Simulation summary

| formula | space group | case | theory | remark | result |
|---|---|---|---|---|---|
| OsAl | Pm-3m | dissolved Ca, rich limits set by the pure elements or spontaneous vacancies, ignoring other compounds | RPBE on r2SCAN geometries | the same calculation in r2SCAN missed its lab check; this route is in doubt | activation energy for Os-vacancy-mediated diffusion at equilibrium under Os-rich conditions, referenced to the most stable site 3.58 eV; equilibrium activation energy for diffusion by the Al vacancy mechanism, relative to its most stable site (Os-rich limit) 6.11 eV; equilibrium activation energy for diffusion by the Os vacancy mechanism, relative to its most stable site (Al-rich limit) 2.86 eV; activation energy for Al-vacancy-mediated diffusion at equilibrium under Al-rich conditions, referenced to the most stable site 8.28 eV |
| low-density a-InGaZnO4 (ρ = 4.75 g/cm³) | - | In atom (neighbours O at 2.12, 2.13, 2.18 and 2.32 Å; nearest metal Ga at 2.97 Å; 1.69 Å from the defect) with the most spin in its sphere at an O vacancy with one H 3.1 Å away (charge 0; as H on metal; the missing O was bonded to 1 In, 1 Ga and 1 Zn; the metals nearest to the vacant site are In at 1.7 Å, Zn at 2.2 Å, Zn at 3.2 Å, In at 3.4 Å and Ga at 3.4 Å) | HSE06 on r2SCAN geometries | not checked against measurements; a learned potential made the glass; this method's Ga and In couplings were 30 to 70% too small in two measured radicals; the isotropic part lacks core polarization; this form is never the stable one in HSE06 | Fermi contact term for ¹¹⁵In 5818 MHz; principal hyperfine parameter Aii of ¹¹⁵In (smallest in magnitude) 5716 MHz; ¹¹⁵In A-tensor principal value (middle by absolute value) 5719 MHz; ¹¹⁵In hyperfine interaction along the principal axis of strongest coupling 6020 MHz |
| gas-phase protonolysis CpIn + CH3CH2OH → In(CH3CH2O) + CpH | - | - | ωB97X-D3(BJ) | - | Δ‡S at 298 K and 1 bar (singlet PES, referenced to separated reactants) -147.4 J/(mol K); ZPE correction to the singlet barrier height measured from the isolated reactants -10.4 kJ mol⁻¹ |
| cubic silicon carbide | No. 216 | substitutional B on the C site at the Si core of the Lomer edge dislocation, Burgers vector 1/2⟨110⟩, line along ⟨110⟩, glide plane (001), core structure: 5/7 ring, one defect per 12.3 Å of line | dielectric-dependent r2SCAN hybrid on r2SCAN geometries | the same calculation in r2SCAN missed its lab check in Si; the crystal between the cell's cores is strongly sheared | defect–dislocation binding energy for q = -1, positive for attraction 1.68 eV |
| gas-phase dissociation GaCl2(iPr-amd) → GaCl2 + iPr-amd | - | iPr-amd: N,N'-diisopropylacetamidinato | r2SCAN-D4//ωB97X-D3(BJ) | not checked against measurements | D_0 4.06 eV |
| hydroxylated m-ZrO2(-111) surface at a bridging OH coverage of 4.5 nm⁻² | - | gain peak (mostly the O-H stretch of weakly hydrogen-bonded OH bonded to Zr) in the infrared difference spectrum (after less before, reacting groups only, field normal to the surface, 20 cm-1 line width) of the step O-HfCl3* + H2O → O-HfCl2(OH)* + HCl (earlier: HfCl4 binds at O-H and loses Cl as HCl), 1.3 nm² cell | r2SCAN+rVV10 | not checked against measurements; the product may have lower forms | ΔIIR gained per cell (equal-height single line) 17 km/mol |
| a-InZnO (In:Zn = 2:1) | - | O atom (bonded to 3 In and 1 Zn; 3.57 Å from the defect) (the higher in coupling of 2 such) at an O vacancy (charge +2; the missing O was bonded to 3 In; nearest metals In at 2.0 Å, In at 2.5 Å, In at 3.4 Å, In at 3.5 Å and In at 3.7 Å) | HSE06 on r2SCAN geometries | such values missed their lab check; a learned potential made the glass | ¹⁷O quadrupole coupling C_Q (eQV_zz/h) 3.67 MHz |
| Si0.5Ge0.5(100)-2×1 with one H saturating the dangling bond of each dimer atom | - | etch step H(g) → H (on the site's neighbour Si), with none of the surface's bonds parted (the first reaction of H• near the Ge-Si back bond of (*Ge)(*Si)GeH2; once the site has reacted with 1 H2), near the site: one Si that starts bonded to Si at 2.35, Si at 2.37, Si at 2.38 and Ge at 2.39 Å, 1.22 nm² cell | HSE06-D3(BJ)//r2SCAN+rVV10 with a CCSD(T) cluster correction | not checked against measurements; one random arrangement of the alloy | reaction energy from separated reactants to product -0.50 eV |
| clean Ag(111) single-crystal surface | - | ordered monolayer of the phosphonic acid C10H6F17O3P (R-PO(OH)2 → RPO3* + H2, R = 1H,1H,2H,2H-perfluorodecyl) | BEEF-vdW on rev-vdW-DF2 geometries | this kind of calculation missed its lab check | surface coverage that minimizes the energy per molecule (out of 2.32, 2.78 and 3.47) 3.47 molecules/nm² |
| zinc-blende GaAs | F-43m | Ga on As's site next to N on As's site, charge -1, spin 1/2, about C1 symmetry, nucleus: Ga with 3 As at 2.44 to 2.48 Å and 1 Ga at 2.50 Å, 2.5 Å from the atom with the most spin | r2SCAN on HSE06 geometries | the isotropic part lacks core polarization; in a test radical the isotropic part was over 25% off the all-electron value | ⁶⁹Ga isotropic hyperfine coupling 411 MHz; Ga-69 dipolar hyperfine constant A_dip (A∥ = A_iso + 2A_dip) 55.7 MHz |
| a-InGaZnO (In:Ga:Zn = 3:2:1) | - | In atom (with a share of the trapped electrons; neighbours O at 2.09, 2.10, 2.22 and 2.22 Å; nearest metal Ga at 2.70 Å; 3.15 Å from the defect) at interstitial H (charge -1; as a hydroxyl; nearest metals Ga at 2.3 Å, In at 2.3 Å, In at 2.6 Å, In at 2.9 Å and Ga at 2.9 Å) | r2SCAN | not checked against measurements; a learned potential made the glass; it may ionize in a larger cell; metals trap two of the electrons, and in HSE06 such forms are almost never as stable as charge +1; without the cell's charged background, about 0.2 eV higher per unit of positive charge; with the core hole its sign may differ | initial-state ΔBE(In 1s) vs. the In mean in the defect-free film -0.15 eV; ΔEB(In 1s, initial state) with respect to the same site in the defect-free cell -0.04 eV |
| cubic silicon | No. 227 | interstitial arsenic atom at a pure-edge Lomer dislocation, Burgers vector 1/2⟨110⟩, line along ⟨110⟩, glide plane (001), core structure: 5/7 ring, one defect per 15.4 Å of line | r2SCAN | the crystal between the cell's cores is strongly sheared | dNN(As) at the dislocation core, q = -1 2.26 Å; q_Löwdin(As) at the dislocation core, defect charge q = -1 -0.30 e; distance from the dislocation core center to the most stable site, q = -1 1.4 Å; excess Voronoi volume, in the undecorated dislocation core, of the lowest-energy site for defect charge -1 9.0 % |